DFT results

Calculations on LaNi2SbC (Cmcm) with LDA yield a computed band gap of 0.00 eV.
Calculations on AlTaB(100) (Cmcm) (9.9 Å thick) with r²SCAN+SOC yield an E_vac − EF of 4.50 eV.
Calculations on V_{C}[0] (site 1 of 3) in ZrHf5C6 (P-3m1) (36-atom supercell) with r2SCAN yield a density of states within about 0.4 eV of the Fermi energy of 0.128 states/eV per atom.
With PET-MAD-S 1.6 (machine-learned potential), we obtain for Cu4Au3Rh(100) (C2/m) (10.0 Å thick) a surface energy of 1.57 J/m2.